Computed values

Task: estimate the GGA-PBEsol result for an interstitial chlorine atom in calcium silicide (CaSi2) (space group R-3m) (remark: not checked against measurements; a host atom left its site as it relaxed).
Answer: formation energy relative to that of Cl's most stable site (extreme Ca-rich limit, where a native defect costs no energy) 0.85 eV, formation energy relative to that of Cl's most stable site (extreme Si-rich limit, where a native defect costs no energy) 0.97 eV and formation energy relative to that of Cl's most stable site (chemical potentials midway between their two extremes) 0.15 eV

Q: What does RPBE give for off-center Cl on Al's site in Al2Ti (space group Cmmm) (the 2d Al site, with the a axis shorter than b) (remark: not checked against measurements)?
A: The formation energy relative to that of Cl's most stable site (extreme Al-rich limit, where a native defect costs no energy) is 1.64 eV, the formation energy relative to that of Cl's most stable site (extreme Ti-rich limit, where a native defect costs no energy) is 0.05 eV and the formation energy relative to that of Cl's most stable site (chemical potentials midway between their two extremes) is 0.59 eV.

Task: estimate the RPBE result for off-center substitutional Cl at the Al site in Cu-Al compound CuAl (space group C2/m) (the 2d Al site, cell with β = 125°) (remark: not checked against measurements).
Answer: formation energy relative to that of Cl's most stable site (extreme Cu-rich limit, where a native defect costs no energy) 0.42 eV, formation energy relative to that of Cl's most stable site (extreme Al-rich limit, where a native defect costs no energy) 1.08 eV and formation energy relative to that of Cl's most stable site (chemical potentials midway between their two extremes) 0.68 eV

Q: What does GGA-PBEsol give for a substitutional chlorine impurity at the silicon site in titanium silicide (TiSi2) (space group Cmcm) (the 4c Si site whose nearest neighbor is Si at 2.38 Å) (remark: not checked against measurements)?
A: The formation energy relative to that of Cl's most stable site (extreme Ti-rich limit, where a native defect costs no energy) is 0.00 eV, the formation energy relative to that of Cl's most stable site (extreme Si-rich limit, where a native defect costs no energy) is 0.10 eV and the formation energy relative to that of Cl's most stable site (chemical potentials midway between their two extremes) is 0.00 eV.

Task: estimate the RPBE result for interstitial Cl in Al3V (space group I4/mmm) (D022 structure) (remark: not checked against measurements; a host atom left its site as it relaxed).
Answer: formation energy relative to that of Cl's most stable site (extreme Al-rich limit, where a native defect costs no energy) 3.85 eV, formation energy relative to that of Cl's most stable site (extreme V-rich limit, where a native defect costs no energy) 2.39 eV and formation energy relative to that of Cl's most stable site (chemical potentials midway between their two extremes) 2.81 eV

Task: estimate the r²SCAN result for interstitial Cl in OsAl (space group Pm-3m) (remark: not checked against measurements; may not be converged with the cell's size).
Answer: formation energy relative to that of Cl's most stable site (extreme Os-rich limit, where a native defect costs no energy) 2.20 eV, formation energy relative to that of Cl's most stable site (extreme Al-rich limit, where a native defect costs no energy) 3.16 eV and formation energy relative to that of Cl's most stable site (chemical potentials midway between their two extremes) 2.68 eV

Q: What does GGA-PBEsol give for interstitial Cl in Al2La (space group Fd-3m) (remark: not checked against measurements)?
A: The formation energy relative to that of Cl's most stable site (extreme Al-rich limit, where a native defect costs no energy) is 2.55 eV, the formation energy relative to that of Cl's most stable site (extreme La-rich limit, where a native defect costs no energy) is 1.73 eV and the formation energy relative to that of Cl's most stable site (chemical potentials midway between their two extremes) is 1.35 eV.

Task: estimate the RPBE result for off-center substitutional Cl at the Pt site in Pt-Al compound PtAl (space group P2_13) (remark: not checked against measurements).
Answer: formation energy relative to that of Cl's most stable site (extreme Pt-rich limit, where a native defect costs no energy) 0.80 eV, formation energy relative to that of Cl's most stable site (extreme Al-rich limit, where a native defect costs no energy) 0.00 eV and formation energy relative to that of Cl's most stable site (chemical potentials midway between their two extremes) 0.00 eV

Task: estimate the r²SCAN result for a substitutional chlorine impurity at the silicon site in osmium silicide (OsSi) (space group Pm-3m) (remark: not checked against measurements).
Answer: formation energy relative to that of Cl's most stable site (extreme Os-rich limit, where a native defect costs no energy) 0.00 eV, formation energy relative to that of Cl's most stable site (extreme Si-rich limit, where a native defect costs no energy) 1.66 eV and formation energy relative to that of Cl's most stable site (chemical potentials midway between their two extremes) 0.07 eV

Q: What does GGA-PBEsol give for a substitutional chlorine impurity at the scandium site in Al-Sc compound Al3Sc (space group Pm-3m) (remark: not checked against measurements)?
A: The formation energy relative to that of Cl's most stable site (extreme Al-rich limit, where a native defect costs no energy) is 0.00 eV, the formation energy relative to that of Cl's most stable site (extreme Sc-rich limit, where a native defect costs no energy) is 2.29 eV and the formation energy relative to that of Cl's most stable site (chemical potentials midway between their two extremes) is 0.61 eV.

Q: What does r²SCAN give for an interstitial chlorine atom in Rh-Al compound RhAl (space group Pm-3m) (remark: not checked against measurements; may not be converged with the cell's size)?
A: The formation energy relative to that of Cl's most stable site (extreme Rh-rich limit, where a native defect costs no energy) is 4.17 eV, the formation energy relative to that of Cl's most stable site (extreme Al-rich limit, where a native defect costs no energy) is 4.17 eV and the formation energy relative to that of Cl's most stable site (chemical potentials midway between their two extremes) is 3.35 eV.